We ran r²SCAN on the 119Sn Mössbauer spectrum of Nb4Pt5Sn5 (I-4) and found that its average Mössbauer isomer shift (IS) referenced to CaSnO3 or SnO2 is 1.55 mm/s.
When Sn-119 Mossbauer data on ordered Sr0.75Ca0.25Sn4 (Imm2, #44) is calculated with r²SCAN, the average Mössbauer isomer shift (IS) referenced to CaSnO3 or SnO2 is 2.52 mm/s.
We ran r²SCAN on Sn-119 Mossbauer data on Sr2Au3Sn6 (P-62m, #189) and found that its average Mössbauer isomer shift (IS) referenced to CaSnO3 or SnO2 is 2.30 mm/s.
When Sn-119 Mossbauer data on Sn6SbSe3S2 (C2/m, #12) is calculated with r2SCAN+rVV10, the average Mössbauer isomer shift (IS) referenced to CaSnO3 or SnO2 is 3.44 mm/s.
We ran r²SCAN on Sn-119 Mossbauer data on SrAu3Sn2 (C2/m, #12) and found that its average Mössbauer isomer shift (IS) referenced to CaSnO3 or SnO2 is 2.12 mm/s.
We ran r²SCAN on Sn-119 Mossbauer data on CaPdSn4 (Cmmm, #65) and found that its average Mössbauer isomer shift (IS) referenced to CaSnO3 or SnO2 is 2.30 mm/s.
When Sn-119 Mossbauer data on SrAu2Sn2 (P4/nmm, #129) is calculated with r²SCAN, the average Mössbauer isomer shift (IS) referenced to CaSnO3 or SnO2 is 2.03 mm/s.
We ran r²SCAN on Sn-119 Mossbauer data on Nb12InSn3 (Pmmm, #47) and found that its average Mössbauer isomer shift (IS) referenced to CaSnO3 or SnO2 is 1.40 mm/s.
We ran r²SCAN on Sn-119 Mossbauer data on Sr2PdSn2 (C2/m, #12) and found that its average Mössbauer isomer shift (IS) referenced to CaSnO3 or SnO2 is 1.99 mm/s.
We ran r2SCAN+rVV10 on Sn-119 Mossbauer data on CaAgSn2Se4 (P2/m, #10) and found that its average Mössbauer isomer shift (IS) referenced to CaSnO3 or SnO2 is 3.45 mm/s.
When Sn-119 Mossbauer data on SrAg6Sn6 (Immm, #71) is calculated with r²SCAN, the average Mössbauer isomer shift (IS) referenced to CaSnO3 or SnO2 is 2.46 mm/s.
We ran r²SCAN on Sn-119 Mossbauer data on La3Ni2Sn3 (Cmcm, #63) and found that its average Mössbauer isomer shift (IS) referenced to CaSnO3 or SnO2 is 1.85 mm/s.
When Sn-119 Mossbauer data on CePd2Sn2 (P2_1/m, #11) is calculated with r²SCAN, the average Mössbauer isomer shift (IS) referenced to CaSnO3 or SnO2 is 1.73 mm/s.
We ran r2SCAN+rVV10 on Sn-119 Mossbauer data on Sn3SbTe4 (I4/mmm, #139) and found that its average Mössbauer isomer shift (IS) referenced to CaSnO3 or SnO2 is 3.43 mm/s.
We ran r²SCAN on Sn-119 Mossbauer data on Ca2PdPt4Sn3 (P-4m2, #115) and found that its average Mössbauer isomer shift (IS) referenced to CaSnO3 or SnO2 is 1.67 mm/s.
When the 119Sn Mössbauer spectrum of Sm3Rh4Sn13 (Pm-3n) is calculated with r²SCAN, the average Mössbauer isomer shift (IS) referenced to CaSnO3 or SnO2 is 2.13 mm/s.
We ran r2SCAN+rVV10 on Sn-119 Mossbauer data on Sn4SF6 (Cmc2_1, #36) and found that its average Mössbauer isomer shift (IS) referenced to CaSnO3 or SnO2 is 3.43 mm/s.
We ran r²SCAN on Sn-119 Mossbauer data on Sc5Zr5Sn6 (Amm2, #38) and found that its average Mössbauer isomer shift (IS) referenced to CaSnO3 or SnO2 is 1.73 mm/s.
When Sn-119 Mossbauer data on Ba3Au8Sn3 (C2/m, #12) is calculated with r²SCAN, the average Mössbauer isomer shift (IS) referenced to CaSnO3 or SnO2 is 2.08 mm/s.
We ran r²SCAN on the 119Sn Mössbauer spectrum of YSn3 (Cmcm) and found that its average Mössbauer isomer shift (IS) referenced to CaSnO3 or SnO2 is 2.19 mm/s.
We ran r²SCAN on Sn-119 Mossbauer data on Sr3In4Sn4 (Immm, #71) and found that its average Mössbauer isomer shift (IS) referenced to CaSnO3 or SnO2 is 2.24 mm/s.
When Sn-119 Mossbauer data on Ba2Au3Sn4Sb (P-4m2, #115) is calculated with r²SCAN, the average Mössbauer isomer shift (IS) referenced to CaSnO3 or SnO2 is 2.20 mm/s.
We ran r²SCAN on the 119Sn Mössbauer spectrum of Sn2O(PO4)2 (Pnma) and found that its average Mössbauer isomer shift (IS) referenced to CaSnO3 or SnO2 is -0.09 mm/s.
We ran r²SCAN on Sn-119 Mossbauer data on Ca3Pd3Sn8 (C2/m, #12) and found that its average Mössbauer isomer shift (IS) referenced to CaSnO3 or SnO2 is 2.26 mm/s.